## ScPt5Si in P4/mmm
DFT (PBEsol) results
wavenumber of the lowest-lying optical phonon at the Brillouin zone centre (negative if imaginary): 83.22 cm^-1
phonon-limited in-plane resistivity ρab at 300 K: 10.03 μΩ cm
phonon-limited resistivity along the c axis at 300 K: 15.06 μΩ cm
electron-phonon coupling constant λ: 0.185
electron mean free path at 300 K: 18.25 nm

## NaYOsH6 in F-43m, at 12 GPa
r2SCAN meta-GGA results
wavenumber of the lowest-lying optical phonon at the Brillouin zone centre (negative if imaginary): 193.0 cm^-1
average ε∞: 5.075
orientationally averaged refractive index in the long-wavelength limit: 2.253
optical anisotropy Δn (ne − no): 0.000